Simulation summary

Q: What does rVV10 give for Ge14Sb2Se19 (P1) (middle pair)?
A: The shortest Sb···Sb pair distance d_min is 6.275 Å.

Q: What does DFT-r2SCAN give for Na₈SbSe₇ (P-6m2) (pair in the close arrangement)?
A: The shortest Sb···Sb pair distance d_min is 2.689 Å.